Formula  Symmetry  Case  Theory  Remark  Result
Er1 K1 O6 Si2  C2/c  hydrogen interstitial  the study of a defect in DD-RSH-CAM (with r²SCAN's lattice and size correction)  4f levels left out  donor level below the CBM (DD-RSH-CAM) 2.75 eV; defect acceptor level above the VBM (DD-RSH-CAM) 6.37 eV; distance of the deepest charge transition level from the closer band edge, calculated with DD-RSH-CAM 2.75 eV; E_f(H_i⁺) at the VBM (DD-RSH-CAM, relative to H2 gas) -3.92 eV
ordered Al2PI1.625Br1.375  P1  tellurium atom occupying an iodine lattice site  the study of a defect in DD-RSH-CAM (with r²SCAN's lattice and size correction)  -  donor level below the CBM (DD-RSH-CAM) 2.99 eV; defect acceptor level above the VBM (DD-RSH-CAM) 1.50 eV; distance of the deepest charge transition level from the closer band edge, calculated with DD-RSH-CAM 1.50 eV
Ba1 Hf2 Pb2 S7  Cmc21  sulfur vacancy  the study of a defect in DD-RSH-CAM (with r²SCAN's lattice and size correction)  -  donor level below the CBM (DD-RSH-CAM) 0.24 eV; distance of the deepest charge transition level from the closer band edge, calculated with DD-RSH-CAM 0.24 eV
P2 S3 Sn1 Zn4  I-4m2  sulfur vacancy  the study of a defect in DD-RSH-CAM (on r²SCAN's structures)  -  donor level below the CBM (DD-RSH-CAM) 1.13 eV; distance of the deepest charge transition level from the closer band edge, calculated with DD-RSH-CAM 1.13 eV